Hf1 Mg1 Sn2 (space group No. 166), (10-10) surface, t_film = 8.6 Å | AM05 (remark: doubtful: it includes the strain energy of another functional's geometry) | surface energy 1.03 J m-2
Ba1 O3 Pd1 (space group No. 186), (11-20) surface, t_film = 11.3 Å | HSE06 | surface energy 0.62 J m-2
V2Pd5 (space group C2/c), (001) surface, 10.5 Å film | r2SCAN | surface energy 1.86 J m-2
Ba3Zn2Ge4 (space group C2/m), (110) surface, 8.2 Å film | r2SCAN | surface energy 0.69 J m-2
As1 In1 (space group No. 136), (0 0 1) surface, t_film = 8.6 Å | PBEsol | surface energy 0.51 J m-2; vs experiment: As1 In1 (F-43m): surface energy 0.43 J/m² (single crystal, (110) face, indentation)
Ti4C (space group R-3m), (10-11) surface, 7.7 Å film | PBEsol | surface energy 2.31 J m-2
Nb4Au (space group C2/m), (100) surface, 13.4 Å film | HSE06 (remark: doubtful: it includes the strain energy of another functional's geometry) | surface energy 3.43 J m-2
Ir1 La3 Mg3 Pd2 (space group No. 189), (10-10) surface, t_film = 6.5 Å | vdW-DF-C09 (remark: doubtful: it includes the strain energy of another functional's geometry) | surface energy 1.34 J m-2
β-W, (3 1 1) surface, t_film = 4.4 Å | r2SCAN | surface energy 3.68 J m-2; vs experiment: W (Im-3m): mean surface energy 2.8 J/m² (solid-vapor surface)
Ba1 Cu1 Pd1 Sb2 (space group No. 129), (1 0 0) surface, t_film = 7.0 Å | LDA (remark: doubtful: it includes the strain energy of another functional's geometry) | surface energy 0.92 J m-2
C5 Ta2 Ti3 (space group No. 71), (0 1 0) surface, t_film = 6.5 Å | HSE06 (remark: doubtful: it includes the strain energy of another functional's geometry) | surface energy 1.80 J m-2
Ga1 Ge1 La1 Pd2 (space group No. 129), (1 0 0) surface, t_film = 6.5 Å | PET-OMat-S (machine-learned potential) | surface energy 0.97 J m-2
As1 In5 N1 P3 (space group No. 8), (0 1 0) surface, t_film = 4.0 Å | PBEsol | surface energy 0.53 J m-2
Cd4 Se1 Te4 Zn1 (space group No. 8), (0 1 0) surface, t_film = 4.5 Å | PBEsol | surface energy 0.24 J m-2
HgZn3Se4 (space group P3m1), (11-20) surface, 8.1 Å film | PBEsol | surface energy 0.26 J m-2
Ni2 Si2 Zr1 (space group No. 139), (1 0 0) surface, t_film = 11.2 Å | r2SCAN+rVV10 | surface energy 2.68 J m-2